At the r2SCAN ΔSCF level, an O atom (neighbours Zn at 1.89 Å (which has 4 O), Ga at 1.89 Å (5 O), In at 2.20 Å (6 O), In at 2.49 Å (5 O); 3.98 Å from the defect) at an O vacancy holding one H (charge +1; as H on metal; the missing O was bonded to 3 In and 1 Zn; nearest metals Zn at 2.1 Å, In at 2.1 Å, In at 2.6 Å, In at 2.8 Å and Ga at 3.0 Å) in InGaZnO4 (amorphous) (remark: not checked against measurements; a learned potential made the glass; the structure isn't a minimum in HSE06; without the cell's charged background, about 0.2 eV higher per unit of positive charge) shows a core-electron binding energy shift ΔCEBE of O 1s from the O mean in the defect-free film of -0.17 eV. According to HSE06 ΔSCF on r2SCAN+rVV10 geometries, an O atom (in a molecule with no bond to the surface; bonded to C and Si; one of 4 alike) of intact adsorbed Si(OEt)4 on amorphous SiO2 with 4.1 OH groups/nm² (coverage 0.69 per nm²) (remark: not checked against measurements; one small patch, and a learned potential made the glass; the surface is metastable, as it has a lower form) has a shift in oxygen 1s binding energy from that of oxygen bonded to carbon and silicon in tetraethoxysilane vapour of 0.36 eV.